Computed values

## YMn2Ga2C [P4/mmm, #123], uniaxial [100] strain of -3%, laterally clamped
r2SCAN results
lowest q = 0 optical phonon frequency ν_opt (minus sign if imaginary): 148.9 cm⁻¹

## LaLuScAu3 [I4/mmm]
LDA results
remark: doubtful: it includes the strain energy of another functional's geometry
ΔEf: -0.80 eV per atom

## MoPt3 [I4/mmm, #139]
PBEsol results
lattice constant a: 3.864 Å
length of lattice vector c: 7.996 Å
ρ_calc: 18.95 g/cm³
average nearest-neighbour interatomic distance: 2.732 Å

## Ca2Cd2SiGe [Imma, #74]
r2SCAN results
remark: doubtful
DOS near EF (about ±0.4 eV): 0.180 states/eV per atom

## ZnHg5Se4Te2 [P3m1, #156]
optPBE-vdW results
remark: without LO-TO splitting
highest-frequency Γ mode without LO–TO splitting: 168 cm⁻¹

## 4H-zinc sulfide
HSE06 results
calculated minimum direct band gap: 3.442 eV
experimental value: band gap = 3.85 eV (4H)

## In4GaNSb4 [R3m, #160]
r2SCAN results
DOS near EF (about ±0.2 eV): 0.162 states/eV per atom

## Ca2AlTaO6 [Fm-3m]
HISS+SOC results
calculated bandgap: 5.95 eV

## Fe2Ni3Pd [P4/mmm, #123]
PBEsol+DMFT results
calculated bandgap: 0.00 eV

## Pb4CdS5 [R-3m, #166]
PBEsol results
V/N: 24.4 Å3/atom

## RbLiS [P4/nmm]
PBEsol results
remark: without LO-TO splitting
highest-frequency Γ mode without LO–TO splitting: 392 cm⁻¹

## In2GaPBi2 [P3m1, #156]
PBEsol results
remark: without LO-TO splitting
highest-frequency Γ mode without LO–TO splitting: 285 cm⁻¹

## Sc2Br4ICl [Cm, #8]
LDA results
mh* (harmonic average over directions): 0.933 m0
maximum zone-centre phonon frequency ω_max of the modelled cell: 320.8 cm⁻¹

## BaMgAl [I4/mmm, #139], uniaxially strained by +2% along [110]
r2SCAN results
remark: without LO-TO splitting
highest-frequency Γ mode without LO–TO splitting: 288 cm⁻¹

## YScAg2Ge2 [P3m1, #156]
SevenNet-l3i5 (machine-learned potential) results
elastic stiffness constant C44: 38.35 GPa
Poisson's ratio from the Hill-averaged bulk and shear moduli: 0.322
isotropic aggregate VP: 4.434 km s⁻¹
S-wave velocity of the polycrystalline material: 2.271 km s⁻¹
Debye characteristic temperature from elastic data: 277.7 K

## MnPd2Pb [Fm-3m], on the lattice of MnPd2Sn
optPBE-vdW results
DOS near EF (about ±0.2 eV): 0.522 states/eV per atom
average Fermi velocity: 5.812 10⁵ m/s
spin polarisation near the Fermi level: -10.74 %
maximum spin magnetic moment on a single atom: 3.900 μ_B